Calculated properties

RuCu4Au4 (I4/mmm) by HSE06 -> volume 15.0 Å³ per atom
Nb<sub>5</sub>Mo<sub>3</sub> (P4/mmm, #123), uniaxial strain ∥ [001]: -2.4%, transverse dimensions constant by r²SCAN -> nearest-neighbor distance averaged over all atoms 2.758 angstrom, shortest Nb nearest-neighbour distance 2.750 angstrom, distance from niobium to the furthest atom in its first coordination sphere 3.238 angstrom
ZrSnSe<sub>2</sub>Te<sub>2</sub> (P-3m1, #164) by r²SCAN+D3(BJ) -> crystallographic density D<sub>x</sub> 5.909 g/cm³, nearest-neighbor distance averaged over all atoms 2.815 angstrom, unit-cell parameter a 3.934 angstrom, c 13.07 angstrom, ⟨d⟩ from the Sn site to its 6 NNs 2.905 angstrom
Nb2Mo2CN3 (P3m1), +1.2% uniaxial strain along [0001] by BLYP -> calculated VBM–CBM gap 0.00 eV
Rb2NbBr6 (Fm-3m) by PBEsol -> density of states N(E) averaged over approximately E<sub>F</sub> ± 0.2 eV 0.982 states/eV per atom, Voigt–Reuss–Hill shear modulus 7.21 GPa, Hill-averaged Young's modulus 18.44 GPa, elastic modulus C<sub>11</sub> 20.46 GPa, elastic modulus C<sub>12</sub> 10.73 GPa, elastic modulus C<sub>44</sub> 9.38 GPa
PdCoO<sub>2</sub> delafossite, -1% axial strain in the [0001] direction by r²SCAN -> volume 10.2 Å³ per atom
vacancy-ordered double perovskite Cs2SnCl6 (Fm-3m) by BLYP -> conduction-band effective mass 0.77 m_0
LiNiGa<sub>6</sub> (P4/mmm, #123) by MACE-MPA-0 (machine-learned potential) -> heat of formation -0.20 eV atom⁻¹